[DFT (PBEsol)] Pb2SSe (space group #123), [001] axis strained by +2%, remaining dimensions unchanged: energy relative to the unstrained cell = 4.287 meV/atom, uniaxial stress, positive in tension = 2.490 GPa
[PBE+D4] AuAg3 (space group P63/mmc) (remark: doubtful: it includes the strain energy of another functional's geometry): energy of formation = -0.05 eV per atom